First-principles data

Within HSE06, RbNaZnSe2 [C2/c] (on the lattice of RbNaZnS2) is found to have a theoretical bandgap of 3.23 eV. Within r²SCAN+rVV10, BaNiPdP4 [I-4m2] (-1% uniaxial strain along [100]) is found to have a V/N of 18.5 Å3/atom. In the lab, WPbO4 (tetragonal, I41/a) shows a formation enthalpy of -1121 kJ/mol, or -1.936 eV/atom. WPbO4 [P213] was studied in AM05 (remark: doubtful: it includes the strain energy of another functional's geometry), where its ΔE_f equals -1.89 eV/atom. PdSrAs [P-6m2] (on the lattice of BaPdAs) was studied in HSE06, where its N(E) within ~0.2 eV of E_F equals 0.371 states/eV per atom and its ⟨v_F⟩ equals 7.580 10⁵ m/s.